DFT results

crystal, space group, case, theory, surface energy [J/m2]
Ti₄Ni₅Sb₅(3 1 0), "I-4, No. 82", NM calculation, r2SCAN, 1.58
YZn(1 0 0), "Cmcm, No. 63", -, r2SCAN, 1.13
HfZrC(3 1 1), "F-43m, No. 216", -, r2SCAN, 2.36
CoPdPt₂(0001), "R-3m, No. 166", -, r2SCAN, 1.34
Zn8(SeO5)(SeO4)7, P1, (1-11) surface, r2SCAN, 0.36
ScFe₃Si₂(11-21), "P6/mmm, No. 191", -, r2SCAN, 2.11
sudburyite (PdSb), P63/mmc, (10-10) surface, r2SCAN+rVV10, 0.98
LiAl₂TaO₆(2-1-16), "R3, No. 146", -, r2SCAN, 1.74
Ba3MgSi2O8, P-3m1, (01-11) surface, r2SCAN, 0.91
LaCo2Si2, P21/c, "(110) surface, no spin", r2SCAN, 1.44
PdPt₂Ag₁₂Au₂₁(0 0 1), "P-1, No. 2", -, RPBE, 0.59
Sc5Ir4Ga, P4/m, (211) surface, r2SCAN, 1.78